DFT results

| crystal | space group | system | theory | remark | result |
|---|---|---|---|---|---|
| YMn2Si2(100) surface | I4/mmm, #139 | film thickness 3.8 Å | optB86b-vdW | doubtful | spin polarisation of the electronic states near the Fermi level -21.54 % |
| Ba6PdN | R-3 | C substituting for N, 1 in 4 | PBEsol | - | DOS within ~0.4 eV of EF 1.066 states/eV per atom |
| Ca2PtAl3 | R-3m, #166 | Mg_Ca, 12.5% Mg-doped | optB88-vdW | - | DOS within ~0.4 eV of EF 0.453 states/eV per atom |
| CoPdNi4(11-20) surface | P3m1, #156 | film thickness 6.3 Å | AM05 | - | workfunction 4.16 eV |
| MgRh4Zn3 | R-3m | - | r2SCAN | - | DOS within ~0.4 eV of EF 0.748 states/eV per atom |
| NbCuTe2(001) surface | P2_1/m, #11 | film thickness 13.8 Å | HISS | - | DOS within ~0.2 eV of EF 0.177 states/eV per atom |
| Ag4Ni5 | C2/m | - | PET-OMat-S (machine-learned potential) | - | atomic volume 13.8 A^3/atom |
| Ni3AgCu4 | Pmm2, #25 | - | r2SCAN+rVV10 | - | DOS within ~0.4 eV of EF 0.791 states/eV per atom; spin polarisation of the electronic states near the Fermi level -41.85 %; maximum local spin moment 0.493 Bohr magnetons |
| SrAgBiSe3(010) surface | P2_1/m, #11 | film thickness 4.2 Å | rev-vdW-DF2 | - | E_vac − E_VBM 5.28 eV |
| Re2SeTe3 | P-1, #2 | free-standing 2D crystal, 1L | r2SCAN+D3(BJ) | - | E_vac − E_VBM 4.92 eV |
| PbFe2HfO6 | Amm2, #38 | H_O (next to 1 Fe and 1 Hf), 5.56% H-doped | r2SCAN+rVV10 | not the ground state; doubtful: it relaxed to a cell whose proportions differ from the given one's by over 8% | total magnetization of the cell 29 Bohr magnetons; maximum local spin moment 3.824 Bohr magnetons |
| CoI3 | C2/m, #12 | free-standing 2D crystal, 2L | rVV10 | - | cleavage energy 0.34 J m⁻² |
| LaRh2O6 | P-31m, #162 | - | HSE06 | doubtful: it includes the strain energy of another functional's geometry | ΔHf -1.51 eV atom⁻¹ |
| GeTe2(110) surface | I-42d, #122 | film thickness 16.4 Å | HSE06 | - | electron affinity (EA) 4.73 eV |
| InGa7Te3Se5 | P3m1, #156 | V_Te^{×} (site 3 of 3), 48-atom host supercell, chemical potentials taken from the elemental phases | rev-vdW-DF2 | - | E_form 0.50 eV |
| Sn2OF5 | C2/m, #12 | P_O, 1 in every 4 substituted | r2SCAN+rVV10 | - | calculated largest gap near EF 1.608 eV; calculated electronic gap between occupied and empty levels 1.608 eV |
| SrFeO2Cl(110) surface | C2/m, #12 | film thickness 10.8 Å | LDA | not the ground state | DOS within ~0.2 eV of EF 0.544 states/eV per atom; spin polarisation of the electronic states near the Fermi level -35.66 %; maximum local spin moment 3.735 Bohr magnetons |
| NbW3S6Se2 | P3m1, #156 | P_Se (site 2 of 2), 1 in every 8 substituted | r2SCAN+rVV10+SOC | - | DOS within ~0.4 eV of EF 0.280 states/eV per atom |
| Sr3Ga3Si2SbO14 | P321, #150 | Cd_Ga, 16.7% Cd-doped | HSE06 | - | unit-cell edge length a 8.314 Å; lattice constant c 5.155 Å; average of the 4 shortest interatomic distances from the doping site 2.116 Å; volume change per atom 1.903 % |
| Sc2Zr3C4 | C2/m, #12 | Hf_Zr (6-fold site), 1 in every 9 substituted | r2SCAN | - | unit-cell edge length a 11.07 Å; lattice constant b 3.326 Å; lattice constant c 8.238 Å; average of the 6 shortest interatomic distances from the doping site 2.353 Å; volume change per atom -0.399 % |
| SnGeSe2S2 | P1, #1 | - | SevenNet-l3i5+D3(BJ) (machine-learned potential) | - | atomic volume 26.3 A^3/atom |
| As8Se3 | R-3m | Cl substituting for Se (6-fold site), 1 in 12 | rev-vdW-DF2 | - | substitution energy -0.16 eV |
| HfTi4Se8Te2 | P-3m1, #164 | Ti_i^{×}, 45-site supercell | r2SCAN+D3(BJ) | - | DOS within ~0.4 eV of EF 0.442 states/eV per atom |
| EuHg3(0001) surface | P6_3/mmc, #194 | film thickness 5.0 Å | r2SCAN+SOC | not the ground state; doubtful: it includes the strain energy of another functional's geometry | surface formation energy 0.56 J m⁻² |